Calculated properties

MeSH adsorbed on W(110), with half a layer of O in threefold hollows (2×1), molecularly adsorbed at 0.88 per nm² / r2SCAN+rVV10 (remark: at best metastable, as a reacted form is lower in r2SCAN+rVV10) / deformation energy of the surface: 0.21 eV / adsorbate preparation energy: 0.05 eV / interaction term of the adsorption energy, with adsorbate and surface in their deformed geometries: -1.42 eV / nonlocal dispersion contribution to the adsorption energy: -0.37 eV / ΔE_ZPE on adsorption: 0.05 eV / highest harmonic vibrational frequency of the adsorbate: 3147 cm^-1
SiH3(NMe2) adsorbed on Si(100)-(2×1), with one NH2 and one H on each dimer, and every NH2 on the same side of the row, coverage 0.85 per nm², intact / r2SCAN+rVV10 / deformation energy of the surface: 0.01 eV / adsorbate preparation energy: 0.01 eV / interaction term of the adsorption energy, with adsorbate and surface in their deformed geometries: -0.41 eV / nonlocal dispersion contribution to the adsorption energy: -0.26 eV
CoCp2 adsorbed on amorphous HfO2 with 6.7 OH per nm², molecularly adsorbed at 0.84 per nm² / r2SCAN+rVV10 (remark: one small patch, and a learned potential made the glass) / deformation energy of the surface: 0.04 eV / adsorbate preparation energy: 0.03 eV / interaction term of the adsorption energy, with adsorbate and surface in their deformed geometries: -1.09 eV / nonlocal dispersion contribution to the adsorption energy: -0.62 eV
SF6 adsorbed on hydroxylated wurtzite ZnO(10-10), with 3.0 terminal OH, 3.0 bridging OH and 3.0 H2O per nm², coverage 0.75 per nm², intact / r2SCAN+rVV10 / deformation energy of the surface: 0.00 eV / adsorbate preparation energy: 0.00 eV / interaction term of the adsorption energy, with adsorbate and surface in their deformed geometries: -0.34 eV / nonlocal dispersion contribution to the adsorption energy: -0.24 eV
Zr(OEt)4 adsorbed on α-cristobalite SiO2(101) with 4.9 single silanols per nm², molecularly adsorbed at 0.61 per nm² / r2SCAN+rVV10 / deformation energy of the surface: 0.27 eV / adsorbate preparation energy: 0.54 eV / interaction term of the adsorption energy, with adsorbate and surface in their deformed geometries: -2.34 eV / nonlocal dispersion contribution to the adsorption energy: -0.61 eV
atomic S adsorbate on a bare monoclinic ZrO₂(1̄11) slab, surface coverage 0.75 /nm² / r2SCAN+rVV10 / deformation energy of the surface: 0.65 eV / interaction term of the adsorption energy, with adsorbate and surface in their deformed geometries: -3.38 eV / nonlocal dispersion contribution to the adsorption energy: -0.18 eV / ΔE_ZPE on adsorption: 0.05 eV / highest harmonic vibrational frequency of the adsorbate: 754 cm^-1
butanal adsorbed on diamond(100)-(2×1), with one H on each dimer atom, molecularly adsorbed at 0.99 per nm² / r2SCAN+rVV10 / deformation energy of the surface: 0.00 eV / adsorbate preparation energy: 0.00 eV / interaction term of the adsorption energy, with adsorbate and surface in their deformed geometries: -0.40 eV / nonlocal dispersion contribution to the adsorption energy: -0.30 eV
MoCl₅ adsorbed on the fluorinated α-Al₂O₃(0001) surface with a bridging F density of 15.3 nm⁻², molecularly adsorbed at 0.73 per nm² / r2SCAN+rVV10 / deformation energy of the surface: 0.00 eV / adsorbate preparation energy: 0.05 eV / interaction term of the adsorption energy, with adsorbate and surface in their deformed geometries: -0.47 eV / nonlocal dispersion contribution to the adsorption energy: -0.36 eV / ΔE_ZPE on adsorption: 0.02 eV / highest harmonic vibrational frequency of the adsorbate: 468 cm^-1
SiH2(NEt2)2 adsorbed on bare Ru(0001), molecularly adsorbed at 0.63 per nm² / r2SCAN+rVV10 (remark: at best metastable, as a reacted form is lower in r2SCAN+rVV10) / deformation energy of the surface: 0.03 eV / adsorbate preparation energy: 0.28 eV / interaction term of the adsorption energy, with adsorbate and surface in their deformed geometries: -1.88 eV / nonlocal dispersion contribution to the adsorption energy: -0.98 eV
EtCOOH adsorbed on β-Si3N4(0001) with 6.0 NH2 and 6.0 NH per nm², coverage 0.67 per nm², intact / r2SCAN+rVV10 / deformation energy of the surface: 0.17 eV / adsorbate preparation energy: 0.24 eV / interaction term of the adsorption energy, with adsorbate and surface in their deformed geometries: -1.19 eV / nonlocal dispersion contribution to the adsorption energy: -0.25 eV
freestanding MoS₂ monolayer with adsorbed H₂, molecularly adsorbed at 0.72 per nm² / r2SCAN+rVV10 / deformation energy of the surface: 0.00 eV / adsorbate preparation energy: 0.00 eV / interaction term of the adsorption energy, with adsorbate and surface in their deformed geometries: -0.03 eV / nonlocal dispersion contribution to the adsorption energy: -0.03 eV / ΔE_ZPE on adsorption: 0.01 eV / highest harmonic vibrational frequency of the adsorbate: 4411 cm^-1
HNMe2 adsorbed on Ge(100)-(2×1), with one Cl on each dimer atom, coverage 0.78 per nm², intact / r2SCAN+rVV10 / deformation energy of the surface: 1.42 eV / adsorbate preparation energy: 0.10 eV / interaction term of the adsorption energy, with adsorbate and surface in their deformed geometries: -2.08 eV / nonlocal dispersion contribution to the adsorption energy: -0.39 eV
clean beta-phase Mo₂N(001) substrate after HfF₄ adsorption, molecularly adsorbed at 0.69 per nm² / r2SCAN+rVV10 (remark: the surface is metastable, as it has a lower form) / deformation energy of the surface: 0.37 eV / adsorbate preparation energy: 3.00 eV / interaction term of the adsorption energy, with adsorbate and surface in their deformed geometries: -6.42 eV / nonlocal dispersion contribution to the adsorption energy: -0.53 eV / ΔE_ZPE on adsorption: 0.04 eV / highest harmonic vibrational frequency of the adsorbate: 502 cm^-1
Ru(EtCp)2 adsorbed on bare Mo(110), molecularly adsorbed at 0.89 per nm² / r2SCAN+rVV10 (remark: partly dissociated, with a bond stretched by over 18%) / deformation energy of the surface: 0.34 eV / adsorbate preparation energy: 7.25 eV / interaction term of the adsorption energy, with adsorbate and surface in their deformed geometries: -10.62 eV / nonlocal dispersion contribution to the adsorption energy: -1.48 eV
CpH adsorbed on bare NiAl(110), molecularly adsorbed at 1.08 per nm² / r2SCAN+rVV10 / deformation energy of the surface: 0.52 eV / adsorbate preparation energy: 1.73 eV / interaction term of the adsorption energy, with adsorbate and surface in their deformed geometries: -3.15 eV / nonlocal dispersion contribution to the adsorption energy: -0.47 eV
H₂S adsorbate on a clean ZrN(100) substrate, molecularly adsorbed at 0.73 per nm² / r2SCAN+rVV10 (remark: the program warned about an electronic state; at best metastable, as a reacted form is lower in r2SCAN+rVV10) / deformation energy of the surface: 0.03 eV / adsorbate preparation energy: 0.00 eV / interaction term of the adsorption energy, with adsorbate and surface in their deformed geometries: -0.70 eV / nonlocal dispersion contribution to the adsorption energy: -0.19 eV / ΔE_ZPE on adsorption: 0.04 eV / highest harmonic vibrational frequency of the adsorbate: 2572 cm^-1